Computed values

Compound; Space group; System; Method; Remark; Calculated direct gap E_g,dir [eV]
Be2CdZnSe4; Amm2; -; RS-DDH; -; 3.000
Cu6S2Se; I4/mmm; -; HSE06; -; 0.162
Ba2CdH6; Fm-3m; -; GW (G0W0@r²SCAN); -; 3.138
AlPtV; No. 216; -; PBEsol; doubtful: the gap is so narrow that the bands may be crossed or inverted; 0.048
Al2BaO6Zr; No. 164; -; r²SCAN+rVV10; -; 2.851
BCaMg2N3; No. 194; under biaxial strain of -0.5% in the (0001) plane; LAK; doubtful: the gap is so narrow that the bands may be crossed or inverted; 1.166
PbAg2S2; P-3m1; -; M08-SO; -; 3.020
AlCdGaSe3Te; No. 1; under biaxial strain of +3% in the (100) plane; SOGGA11-X; -; 3.985